Calculated properties

Calculations on LiNbGa2 (P4/mmm) with r2SCAN meta-GGA yield a formation energy of -0.3 eV/atom.